Calculated properties

Al3As4Ga3P2 in P1 was studied in GGA-PBEsol, where its m_h* (harmonic average over directions) equals 0.202 mₑ, its modulus of rigidity (Hill average) equals 43.67 GPa, its E_Hill equals 109.9 GPa, its highest phonon frequency at q = 0 for the cell used in the calculation equals 423.6 cm⁻¹, its mixing enthalpy with respect to Cm GaAlAs2 and Cm GaAlP2 equals 0.849 meV/atom and its Hill-averaged Poisson ratio equals 0.258.
Within GGA-PBEsol, a neutral Al vacancy (site 3 of 6) in Al6P5As in P3m1 (48-atom cell) (remark: doubtful: the moment doesn't fit the electron count, so bands are partly filled on this k-mesh) is found to have a net spin magnetisation per cell of 1.212 Bohr magnetons and a largest single-site spin moment (m_max) of 0.225 Bohr magnetons.
As substituting for Te in WHfSe2Te2 in P-6m2 (1 in 8) was studied in rev-vdW-DF2, where its mean density of states in a window of roughly ±0.4 eV centred on E_F equals 0.402 states/eV per atom.
A substitutional B impurity at the C site (next to 3 Si and 1 Ti) in C2SiTi in P3m1 (6.25% B) was studied in GGA-PBE, where its net spin magnetisation per cell equals 1 Bohr magnetons and its largest single-site spin moment (m_max) equals 0.240 Bohr magnetons.
Within r2SCAN+D3(BJ), a two-dimensional structure of HfSe4Ti in C2/m (1 layer) is found to have a calculated lowest direct bandgap of 0.187 eV.
CsH2Rb in R-3m was studied in PBE+D4, where its electron effective mass equals 0.47 mₑ.
HfO4Sn(010) surface in Cmmm (3.4 Å film) was studied in GGA-PBEsol, where its work function φ equals 5.9 eV.
Within RPBE, a (100)-oriented surface of YNi2B2C (yttrium nickel borocarbide) in I4/mmm (5.3 Å film) is found to have a work function φ of 3.6 eV.
CNNb2(11-20) surface in R-3m (7.9 Å film) was studied in r²SCAN, where its γ_surf equals 2.9 J/m2.
Within GGA-PBE, Ba2Co3O6Sr in C2 is found to have a magnetization M of 0.8 μB per atom.
Within HSE06@PBE, a two-dimensional structure of Mo3SSe5 in Cm (1 layer) is found to have a calculated lowest direct bandgap of 2.127 eV.
Within PBE+D3(BJ), a neutral Nb-site vacancy (site 1 of 2) in Nb2SSe7W2 in P3m1 (48-atom cell, from the pure elements) is found to have a formation energy of 4.2 eV.
BaSe2 (barium diselenide) in C2/c was studied in LDA, where its ΔH_f equals -1.4 eV/atom.
A neutral Cu interstitial in MgInAlO4 in R3m (28-atom cell, from the pure elements) was studied in r²SCAN, where its formation energy equals 4.8 eV.
AsBrV in P3m1 was studied in LDA, where its calculated E_gap equals 0.0 eV.
CN2Ti3 in C2/m was studied in LDA (remark: doubtful: it includes the strain energy of another functional's geometry), where its ΔH_f equals -1.8 eV/atom.